crystal	space group	system	functional	electrons' deformation potential [eV]
Sn<sub>3</sub>S<sub>4</sub>	C2/m	-	strained cells' levels (r2SCAN, without spin-orbit coupling)	2.3
Bi<sub>3</sub>AsTe<sub>6</sub>	R3m	-	strained cells' levels (r2SCAN, without spin-orbit coupling)	4.3
BeCdSn<sub>2</sub>P<sub>4</sub>	I-4	-	strained cells' levels (r2SCAN, without spin-orbit coupling)	2.8
NaGaTe2	I4/mcm	-	strained cells' levels (r2SCAN, without spin-orbit coupling)	1.4
Cu<sub>2</sub>AlBS<sub>4</sub>	I-4	-	strained cells' levels (r2SCAN, without spin-orbit coupling)	2.3
ordered CdSe<sub>0.5</sub>S<sub>0.5</sub>	Pna2<sub>1</sub>	temperature: 600, bands: hse06, carriers: electrons, doping: 19	strained cells' levels (r2SCAN, without spin-orbit coupling)	4.1
MgCdTe2	P-4m2	-	strained cells' levels (r2SCAN, without spin-orbit coupling)	3.9
PbS<sub>2</sub> (lead(IV) sulfide)	P-3m1	-	strained cells' levels (r2SCAN, without spin-orbit coupling)	1.9
AgZnGaSe<sub>3</sub>	C222<sub>1</sub>	temperature: 900, bands: hse06, carriers: electrons, doping: 19	strained cells' levels (r2SCAN, without spin-orbit coupling)	5.9
La3GaTe6	Cmc21	-	strained cells' levels (r2SCAN, without spin-orbit coupling)	1.4
Zn3BeS4	I-42m	temperature: 600, bands: hse06, carriers: electrons, doping: 19	strained cells' levels (r2SCAN, without spin-orbit coupling)	6.8
SrLa<sub>2</sub>O<sub>4</sub>	Fd-3m	-	strained cells' levels (r2SCAN, without spin-orbit coupling)	2.3